DFT results

crystal, symmetry, system, theory, remark, result, experiment
orthorhombic Sc5Co2Te, "Fmmm, no. 69", "vanadium on the Sc site (4-fold site), 1 in 20", hybrid DFT (HSE06), -, average DOS within approximately ±0.4 eV of the Fermi level 0.528 states/eV per atom, -
tetragonal Ti4Nb4Zn (100) surface, "I4/mmm, no. 139", 18.7 Å film, DFT-LDA, doubtful: it includes the strain energy of another functional's geometry, specific surface energy 2.57 J/m2, -
cubic HfIrCoAl, "F-43m, no. 216", -, DFT (PBEsol), -, elastic stiffness constant C12 167.9 GPa; elastic stiffness constant C44 106.7 GPa; largest on-site spin moment 0.934 Bohr magnetons; Poisson's ratio from the Hill-averaged bulk and shear moduli 0.322; longitudinal acoustic velocity (polycrystalline average) 4.929 km s⁻¹; polycrystalline transverse sound velocity 2.525 km s⁻¹, -
monoclinic Y2ScIn3Se6, "C2/m, no. 12", "Tl on the In site (site 2 of 2), 1 in 12", MS1, doubtful: it includes the strain energy of another functional's geometry, substitution energy E_sub -0.43 eV, -
rocksalt plutonium antimonide (110) surface, -, 10.9 Å film, DFT (PBEsol), -, specific surface energy 1.19 J/m2, -
orthorhombic Nb4Cu3, "Cmmm, no. 65", "Pt on the Cu site, 1 in 12", DFT (PBEsol), -, average DOS within approximately ±0.4 eV of the Fermi level 0.881 states/eV per atom, -
Pb2HgO2Cl2, C2/m, "(110) surface, 11.0 Å film", hybrid DFT (HSE06), -, CBM depth below vacuum 3.10 eV, -
Fe4Co3, -, "(001) thin film, about 10 Å thick ({100} on the underlying cubic axes), with Mn for the outermost Fe", DFT (PBEsol), -, average DOS within approximately ±0.2 eV of the Fermi level 0.407 states/eV per atom; spin polarisation in the vicinity of the Fermi level -19.69 %; largest on-site spin moment 3.712 Bohr magnetons, -
orthorhombic Ti3Ru4Al, "Pmmm, no. 47", "neutral Ru-on-Al antisite, 32-atom cell, from the pure elements", BEEF-vdW, doubtful: it includes the strain energy of another functional's geometry, ΔE_f 2.50 eV, -
tetragonal Ti3Pd5, "P4/mmm, no. 123", "Sn on the Pd site (next to 2 Pd and 8 Ti), 1 in 20", DFT (PBEsol), -, substitution energy E_sub 0.12 eV, -
CsAuSe3, C2/c, "(001) surface, 14.1 Å film", BLYP, -, ionization potential (IP) 4.41 eV, -
tetragonal Y2MnAsO8 (100) surface, "I-4m2, no. 119", 7.1 Å film, r2SCAN+rVV10, -, CBM depth below vacuum 4.84 eV, -
hexagonal Ir (iridium), "P6_3/mmc, no. 194", "(0001)-oriented surface, 15.5 Å film", hybrid DFT (HSE06), -, calculated bandgap energy 0.00 eV, "bulk Ir (fcc, Fm-3m): band gap 0 eV (a metal, no gap)"
La2Cu3AuAs4, C222, "Pd substituting for Cu (4-fold site), 1 in 9", r2SCAN+rVV10, -, average DOS within approximately ±0.4 eV of the Fermi level 0.216 states/eV per atom, -
orthorhombic Ba4Ga3Ge, "Pmm2, no. 25", -, DFT (PBEsol), -, average DOS within approximately ±0.4 eV of the Fermi level 0.911 states/eV per atom, -
niobium trisulphide-I, "P-1, no. 2", "Cr on the Nb site (site 1 of 2), 1 in 8", hybrid DFT (HSE06), doubtful: it includes the strain energy of another functional's geometry, substitution energy E_sub 1.73 eV, -
tetragonal TiNb4C4, "I4/m, no. 87", -, HISS+SOC, -, average DOS within approximately ±0.4 eV of the Fermi level 0.271 states/eV per atom, -
orthorhombic In6NP5, "Pmm2, no. 25", "Fe on the In site (site 4 of 4), 1 in 12", MN15, "doubtful: the moment doesn't fit the electron count, so bands are partly filled on this k-mesh", calculated electronic gap between occupied and empty levels 0.000 eV; net μ_spin per cell 4.5 Bohr magnetons; largest on-site spin moment 3.650 Bohr magnetons, -
orthorhombic KAg3ZrSe2S2, "Cmm2, no. 35", -, LAK, -, KAg3ZrSe4–KAg3ZrS4 mixing energy (P-43m endmembers as reference) -4.414 meV/atom, -
orthorhombic Ca6PdAu5 (010) surface, "Cmmm, no. 65", 7.5 Å film, HISS, -, work function Φ 2.93 eV, -
rhombohedral BaSrNCl (11-20) surface, "R3m, no. 160", 11.8 Å film, DFT (r2SCAN), -, CBM depth below vacuum 1.08 eV, -
TaZn3, P63/mmc, -, r2SCAN+SOC, -, average DOS within approximately ±0.4 eV of the Fermi level 0.334 states/eV per atom, -
hexagonal MnNiSn (11-20) surface, "P6_3/mmc, no. 194", 6.5 Å film, r2SCAN+rVV10, -, magnetic moment per atom 1.42 μB/atom, -
triclinic FeVP2O8F2, "P-1, no. 2", -, DFT (r2SCAN), -, a 4.972 Å; cell length b 5.124 Å; unit-cell parameter c 7.230 Å, -
tetragonal CdAs2 (cadmium diarsenide), "P4_12_12, no. 92", -, DFT (r2SCAN), -, a 5.639 Å; unit-cell parameter c 20.72 Å, -
monoclinic TaWMo2Se8, "Cm, no. 8", "neutral Mo self-interstitial, 24-atom cell", optB88-vdW, "doubtful: the cells may differ in a second way, such as a distortion that only some of them made, so their differences needn't come from the stated change", average DOS within approximately ±0.4 eV of the Fermi level 0.258 states/eV per atom, -
monoclinic NaLi3O4, "Cm, no. 8", -, DFT (r2SCAN), -, enthalpy of formation -1.42 eV/atom, -
Ti2NbAl9, Immm, "neutral Al vacancy (site 3 of 4), 36-atom cell", hybrid DFT (HSE06), -, average DOS within approximately ±0.4 eV of the Fermi level 0.330 states/eV per atom, -
trigonal BaMnP2S8, "P-3, no. 147", -, PBEsol+U, -, magnetic moment per atom 0.25 μB/atom, -
cubic Al4Te3S, "Pm-3m, no. 221", -, PET-OMat-S (machine-learned potential), -, bulk modulus B 47 GPa, -
stannite Ag2CdSnSe4, -, "Te on the Se site, 1 in 20", hybrid DFT (HSE06), -, substitution energy E_sub 0.32 eV, -
MgCu2-type PuAl2, -, "neutral Pu vacancy, 24-atom cell", DFT (PBEsol), "doubtful: the moment doesn't fit the electron count, so bands are partly filled on this k-mesh", calculated electronic gap between occupied and empty levels 0.000 eV, -